* h-BN [P6_3/mmc, hexagonal], -2.25% (0001) biaxial strain, out-of-plane dimension fixed: rev-vdW-DF2 mean nearest-neighbor separation 1.417 Å, shortest B–neighbor distance in the first coordination shell 1.417 Å, longest center-to-vertex distance in the B coordination polyhedron 1.417 Å
* chalcopyrite CuAlSe2, same cell size and shape as CuGaSe2: DFT-PBE mean nearest-neighbor separation 2.448 Å, average nearest-neighbor distance at the 4-coordinate Al site 2.444 Å
* IrCo3 [Pm-3m, cubic], same cell size and shape as TaCo3: DFT-PBEsol mean nearest-neighbor separation 2.535 Å, average nearest-neighbor distance at the 12-coordinate Ir site 2.535 Å
* CdZn2O3 [C2], on the lattice of MgZn2O3: DFT-PBEsol mean nearest-neighbor separation 1.940 Å, average nearest-neighbor distance at the 4-coordinate Cd site 2.124 Å
* CoAl3 [P4/mmm, tetragonal], +2.4% [100] uniaxial strain, lateral dimensions fixed: DFT-PBE mean nearest-neighbor separation 2.554 Å, shortest Co–neighbor distance in the first coordination shell 2.487 Å, longest center-to-vertex distance in the Co coordination polyhedron 2.820 Å
* ZnSn2O3, atomically thin sheet: DFT-PBE mean nearest-neighbor separation 2.136 Å, thickness between the outermost atoms 2.309 Å, unit cell dimension a 5.509 Å, cell parameter along the b axis 16.62 Å, average nearest-neighbor distance at the 4-coordinate Zn site 2.014 Å
* WTe2, atomically thin sheet, in-plane εxx = εyy = +3%: DFT-PBEsol mean nearest-neighbor separation 2.731 Å, thickness between the outermost atoms 3.544 Å, shortest Te–neighbor distance in the first coordination shell 2.731 Å, longest center-to-vertex distance in the Te coordination polyhedron 2.731 Å
* BaMoO2S [P4/mmm, tetragonal], same cell size and shape as SrMoO2S: DFT-PBEsol mean nearest-neighbor separation 2.237 Å, average nearest-neighbor distance at the 12-coordinate Ba site 3.025 Å
* CrMoN2 [P-3m1], +1% biaxial strain in the (10-10) plane, other dimensions held: DFT-PBE (remark: doubtful) mean nearest-neighbor separation 2.087 Å, shortest N–neighbor distance in the first coordination shell 2.056 Å, longest center-to-vertex distance in the N coordination polyhedron 2.184 Å
* alpha-Li3N, +1% (0001) biaxial strain, out-of-plane dimension fixed: DFT-PBEsol mean nearest-neighbor separation 2.015 Å, shortest Li–neighbor distance in the first coordination shell 1.925 Å, longest center-to-vertex distance in the Li coordination polyhedron 2.105 Å
* HgSnSe3 [P3m1, trigonal], +3.6% [11-20] uniaxial strain, lateral dimensions fixed: PBE+D3(BJ) mean nearest-neighbor separation 2.724 Å, shortest Sn–neighbor distance in the first coordination shell 2.748 Å, longest center-to-vertex distance in the Sn coordination polyhedron 2.864 Å
* ordered Hf0.5Zr0.5SSe, atomically thin sheet, in-plane εxx = εyy = +1.5%: DFT-PBE mean nearest-neighbor separation 2.616 Å, thickness between the outermost atoms 3.192 Å, shortest Zr–neighbor distance in the first coordination shell 2.593 Å, longest center-to-vertex distance in the Zr coordination polyhedron 2.720 Å
* Ca4ScNbSe8 [C2/m, monoclinic], same cell size and shape as Sr4ScNbSe8: DFT-PBE mean nearest-neighbor separation 2.741 Å, mean first-shell distance ⟨R⟩ for the Ca site 3.350 Å
* ordered Ti0.5Zr0.5C [P4/mmm, tetragonal], same cell size and shape as HfZrC2: DFT-PBEsol mean nearest-neighbor separation 2.320 Å, average nearest-neighbor distance at the 6-coordinate Ti site 2.320 Å
* TiSi2O6 [C222], +4.5% shear strain between [001] and [100]: DFT-PBE mean nearest-neighbor separation 1.659 Å, shortest Ti–neighbor distance in the first coordination shell 1.813 Å, longest center-to-vertex distance in the Ti coordination polyhedron 1.825 Å
* Zr2Ta5C7 [C2/m, monoclinic], +1.6% [001] uniaxial strain, lateral dimensions fixed: DFT-PBEsol mean nearest-neighbor separation 2.234 Å, shortest Zr–neighbor distance in the first coordination shell 2.295 Å, longest center-to-vertex distance in the Zr coordination polyhedron 2.314 Å
* KAlRu2O6 [Imm2, orthorhombic], +1% (001) biaxial strain, out-of-plane dimension fixed: DFT (r2SCAN) mean nearest-neighbor separation 1.921 Å, shortest K–neighbor distance in the first coordination shell 2.313 Å, longest center-to-vertex distance in the K coordination polyhedron 2.575 Å
* Zr2Ti2Si3Ge [Pm], +0.75% shear strain between [100] and [001]: DFT-PBEsol mean nearest-neighbor separation 2.547 Å, shortest Ti–neighbor distance in the first coordination shell 2.562 Å, longest center-to-vertex distance in the Ti coordination polyhedron 2.832 Å
* ordered Y3In0.5Ga0.5C [Fm-3m, cubic], same cell size and shape as Y6AlGaC2: DFT-PBEsol mean nearest-neighbor separation 2.611 Å, average nearest-neighbor distance at the 12-coordinate In site 3.410 Å
* TiN [Fm-3m, cubic], same cell size and shape as ZrN: DFT-PBEsol mean nearest-neighbor separation 2.272 Å, average nearest-neighbor distance at the 6-coordinate Ti site 2.272 Å
* GeSiN2O [P2_1, monoclinic], +1.5% (100) biaxial strain, out-of-plane dimension fixed: DFT-PBE mean nearest-neighbor separation 1.714 Å, shortest Ge–neighbor distance in the first coordination shell 1.784 Å, longest center-to-vertex distance in the Ge coordination polyhedron 1.860 Å
* InI3, atomically thin sheet: DFT-PBEsol mean nearest-neighbor separation 2.914 Å, thickness between the outermost atoms 3.395 Å, unit cell dimension a 7.249 Å, average nearest-neighbor distance at the 2-coordinate I site 2.914 Å
* Pb2BiTaO6 [Amm2], +2.4% biaxial strain in the (001) plane, other dimensions held: DFT-PBE mean nearest-neighbor separation 2.088 Å, shortest Ta–neighbor distance in the first coordination shell 1.841 Å, longest center-to-vertex distance in the Ta coordination polyhedron 1.954 Å
* ordered Ge0.2Si0.8C [R3m, rhombohedral], +3% (0001) biaxial strain, out-of-plane dimension fixed: DFT-PBE mean nearest-neighbor separation 1.923 Å, shortest Ge–neighbor distance in the first coordination shell 1.983 Å, longest center-to-vertex distance in the Ge coordination polyhedron 2.017 Å
* rock-salt CsCl, +1% [111] uniaxial strain, lateral dimensions fixed: DFT-PBEsol mean nearest-neighbor separation 3.462 Å, shortest Cs–neighbor distance in the first coordination shell 3.462 Å, longest center-to-vertex distance in the Cs coordination polyhedron 3.462 Å
* GaBNP [R3m, rhombohedral], same cell size and shape as AlBNP: PBE+D3(BJ) mean nearest-neighbor separation 1.753 Å, average nearest-neighbor distance at the 3-coordinate Ga site 1.950 Å
* WTiSi2 [Pmc2_1, orthorhombic], +1.5% [010] uniaxial strain, lateral dimensions fixed: DFT (r2SCAN) mean nearest-neighbor separation 2.501 Å, shortest W–neighbor distance in the first coordination shell 2.547 Å, longest center-to-vertex distance in the W coordination polyhedron 2.617 Å
* CaCu5-type LaCo5, +2% (0001) biaxial strain, out-of-plane dimension fixed: DFT-PBEsol mean nearest-neighbor separation 2.522 Å, shortest La–neighbor distance in the first coordination shell 2.911 Å, longest center-to-vertex distance in the La coordination polyhedron 3.195 Å
* CaSnZr2O6 [P4/mmm, tetragonal], same cell size and shape as PbSnZr2O6: DFT-PBE mean nearest-neighbor separation 2.253 Å, average nearest-neighbor distance at the 12-coordinate Ca site 2.917 Å
* Sc2InAlN4 [P4/mmm], on the lattice of Sc2GaAlN4: DFT-PBEsol mean nearest-neighbor separation 2.071 Å, average nearest-neighbor distance at the 6-coordinate In site 2.229 Å
* HfSTe, atomically thin sheet, in-plane εxx = εyy = -0.5%: DFT-PBE mean nearest-neighbor separation 2.661 Å, thickness between the outermost atoms 3.211 Å, shortest Te–neighbor distance in the first coordination shell 2.901 Å, longest center-to-vertex distance in the Te coordination polyhedron 2.901 Å
* ordered Mg0.4Zn0.6O [R3m, rhombohedral], -3% (10-10) biaxial strain, out-of-plane dimension fixed: DFT-PBEsol mean nearest-neighbor separation 1.931 Å, shortest O–neighbor distance in the first coordination shell 1.924 Å, longest center-to-vertex distance in the O coordination polyhedron 1.947 Å